Fe5Co3B4 (Cm), neutral B vacancy (next to 2 B, 1 Co and 7 Fe), 36-atom cell, from the pure elements
functional: HSE06 hybrid DFT
remark: doubtful: it includes the strain energy of another functional's geometry
energy of formation: 0.78 eV

ClSbSe (P2_1/m), neutral Se vacancy defect, 24-atom simulation cell, with respect to the elemental phases
functional: rev-vdW-DF2
remark: doubtful: it includes the strain energy of another functional's geometry
energy of formation: 1.17 eV

Ba8IrO2 (P-1), neutral Ba vacancy defect (11-fold site), 33-atom simulation cell, with respect to the elemental phases
functional: r2SCAN meta-GGA
energy of formation: 1.59 eV

Pd9Cu2Bi (P4/mmm), neutral Pd vacancy (site 3 of 4), 24-atom cell, from the pure elements
functional: GGA-PBEsol
energy of formation: 1.33 eV

Hf3Se2, neutral Se vacancy defect in a sheet, 20-atom cell, Hf-rich growth conditions
functional: r2SCAN meta-GGA
energy of formation: 1.27 eV

Al2CrCuIr2Zr2 (P-4m2), neutral Ir vacancy defect (site 2 of 2), 32-atom simulation cell, with respect to the elemental phases
functional: r2SCAN meta-GGA
energy of formation: 2.80 eV

Al3GaSb4 (Amm2), neutral native Sb interstitial, 32-atom simulation cell, with respect to the elemental phases
functional: TM
remark: doubtful: it includes the strain energy of another functional's geometry
energy of formation: 2.23 eV

Al2Mo5Ru (P-4m2), neutral C at an interstitial site, 32-atom simulation cell, with respect to the elemental phases
functional: PET-MAD-S 1.6 (machine-learned potential)
remark: doubtful: a label or description may not fit the structure that was computed
energy of formation: 2.60 eV

Cu4YZn2 (I4/mmm), neutral Y-on-Cu antisite defect, 28-atom simulation cell, with respect to the elemental phases
functional: r2SCAN+rVV10
energy of formation: 1.64 eV

F6Li2Pt (P4_2/mnm), neutral Pt vacancy defect, 36-atom simulation cell, with respect to the elemental phases
functional: r2SCAN+rVV10
remark: doubtful: it includes the strain energy of another functional's geometry
energy of formation: 11.21 eV

Ga5InP6 (P2), neutral In-on-Ga antisite defect (site 2 of 3), 24-atom simulation cell, with respect to the elemental phases
functional: rev-vdW-DF2
remark: doubtful: it includes the strain energy of another functional's geometry
energy of formation: 0.59 eV

AuV (P4/nmm), neutral Au vacancy defect, 32-atom cell, V-rich growth conditions
functional: r2SCAN+rVV10
energy of formation: 1.51 eV